Calculated properties

Compound, Case, Method, Remark, "Electron-impact ionization rate coefficient (Maxwellian electrons, kT = 2 eV) [m³/s]", "Electron-impact ionization rate coefficient (Maxwellian electrons, kT = 3 eV) [m³/s]", "Electron-impact ionization rate coefficient (Maxwellian electrons, kT = 5 eV) [m³/s]", "Electron-impact ionization rate coefficient (Maxwellian electrons, kT = 10 eV) [m³/s]"
gaseous BH3(NCMe), name: (acetonitrile)trihydridoboron, binary-encounter-Bethe (BEB) theory on G0W0 levels//ωB97X-D3(BJ), not checked against measurements, 2.3e-16, 1.9e-15, 1.3e-14, 6.7e-14
gaseous CuH(vtms), name: hydrido(vinyltrimethylsilane)copper, binary-encounter-Bethe (BEB) theory on G0W0 levels//ωB97X-D3(BJ), not checked against measurements, 5.7e-16, 4.3e-15, 2.8e-14, 1.4e-13
gaseous MoO2H(iPr-amd), "name: (N,N'-diisopropylacetamidinato)hydridodioxomolybdenum", binary-encounter-Bethe (BEB) theory on G0W0 levels//ωB97X-D3(BJ), not checked against measurements, 6.7e-16, 5.8e-15, 4.1e-14, 2.2e-13
gaseous MoH2Cl, name: chlorodihydridomolybdenum, binary-encounter-Bethe (BEB) theory on G0W0 levels//ωB97X-D3(BJ), not checked against measurements, 3.8e-16, 3e-15, 1.8e-14, 8.4e-14